Computed values

Formula  Space group  System  Method  Remark  Result
orthorhombic Ta₃Mo(110)  No. 74  7.9 Å film  r²SCAN  -  density of states within about 0.2 eV of the Fermi level 1.041 states/eV per atom
tetragonal La₃Cr₂N₆(101)  No. 139  7.5 Å film  HISS  doubtful  magnetic moment 0.27 μB/atom